Calculated properties

According to r²SCAN+rVV10, Tl2PuO2Cl4 in C2/m has a bulk modulus of 23 GPa.
At the DFT (r2SCAN) level, monoclinic Ni₃Pt₂Al₄ in C2/m shows a bulk modulus of 188 GPa.
At the DFT (r2SCAN) level, trigonal K₂Hg₇ in P3̄m1 shows a bulk modulus of 19 GPa.
At the DFT (r2SCAN) level, Mg5CuAu4 in P4/mmm shows a bulk modulus of 89 GPa.
At the r²SCAN+U+rVV10 level, monoclinic C₆H₁₀BaNiO₁₁ in Cc shows a bulk modulus of 25 GPa.
According to DFT (r2SCAN), hexagonal La₃Mg₃IrIn₂ in P6̄2m has a bulk modulus of 50 GPa.
According to DFT (r2SCAN), tetragonal Fe₂Si in P4/mmm has a bulk modulus of 229 GPa.
At the DFT (r2SCAN) level, tetragonal Zr₃CoRu₂ in P4/mmm shows a bulk modulus of 170 GPa.
At the r²SCAN+rVV10 level, Sr3Ni2Sb4 in C2/m shows a bulk modulus of 52 GPa.
According to r²SCAN+rVV10, Y2Au2Bi in P4/mbm has a bulk modulus of 89 GPa.
According to DFT (r2SCAN), tetragonal Pd₁₂Cu₃Au in P4/mmm has a bulk modulus of 179 GPa.
According to DFT (r2SCAN), tetragonal Sr₄CaAu₂O₈ in I4/mmm has a bulk modulus of 103 GPa.
According to r²SCAN+rVV10, cubic MgHg₃S₄ in P4̄3m has a bulk modulus of 61 GPa.
At the DFT (r2SCAN) level, cubic NbCoRhGa in F4̄3m shows a bulk modulus of 208 GPa.
According to DFT (r2SCAN), orthorhombic Ga₂SiO₄F₂ in Pnma has a bulk modulus of 150 GPa.
According to DFT (r2SCAN), rhombohedral BaRhInSn in R3m has a bulk modulus of 56 GPa.
At the r²SCAN+rVV10 level, tetragonal La₅SnTe₄ in I4/m shows a bulk modulus of 58 GPa.
According to DFT (r2SCAN), m-Ag₂Mo₂O₇ has a bulk modulus of 66 GPa.
At the DFT (r2SCAN) level, tetragonal V₅Mo₄Au in P4/mmm shows a bulk modulus of 214 GPa.
At the DFT (r2SCAN) level, monoclinic MgSnP₂O₇ in P2₁/c shows a bulk modulus of 51 GPa.
At the DFT (r2SCAN) level, PdO2 in Pnnm shows a bulk modulus of 208 GPa.
At the DFT (r2SCAN) level, alpha-Zr in P63/mmc shows a bulk modulus of 95 GPa. Measurements on it find a bulk modulus of 94.9 GPa (hcp).
According to DFT (r2SCAN), orthorhombic YNi₅Al₇ in Imm2 has a bulk modulus of 141 GPa.
At the DFT (r2SCAN) level, hexagonal Mg₂Ti₃O₈ in P6₃mc shows a bulk modulus of 153 GPa.
According to DFT (r2SCAN), RhPt6Ga in Fmmm has a bulk modulus of 252 GPa.
At the r²SCAN+U level, double perovskite CaMnTi₂O₆ in P4₂mc shows a bulk modulus of 186 GPa.
At the DFT (r2SCAN) level, YPdSn in P-62m shows a bulk modulus of 103 GPa.
At the DFT (r2SCAN) level, Ta₆Fe₇ mu phase shows a bulk modulus of 192 GPa.
At the DFT (r2SCAN) level, tetragonal La₂RhIr₃Ge₄ in P4̄m2 shows a bulk modulus of 157 GPa.
According to DFT (r2SCAN), orthorhombic Sc₃Ir₄Al in Pmmm has a bulk modulus of 194 GPa.
At the DFT (r2SCAN) level, tetragonal VPt₆Ag in P4/mmm shows a bulk modulus of 237 GPa.
At the r²SCAN+rVV10 level, cubic Ca₂AuSb in Fm3̄m shows a bulk modulus of 51 GPa.